Within r²SCAN ΔSCF on r²SCAN+rVV10 geometries, a surface Ru atom (bonded to 9 Ru, and to C and Zr of the adsorbate; 0.2 Å above the adsorbate-free surface's top heavy atom) beside intact adsorbed ZrCp(NMe2)3 on adsorbate-free Ru(0001) (adsorbate coverage of 0.99 per nm²) (remark: its lab check passed, but had no case like this; partly dissociated, with a bond stretched by over 18%) is found to have a Ru 3d5/2 core-level binding energy (CLBE, Fermi-level reference, aligned to one measured peak) of 279.68 eV, a ruthenium 3d5/2 core-electron binding energy shift (ΔCEBE) from the same level in the substrate of -0.32 eV, an initial-state Ru 3d5/2 chemical shift referenced to the substrate signal of -0.36 eV and a relaxation contribution to the Ru 3d5/2 chemical shift with respect to the substrate peak of 0.04 eV.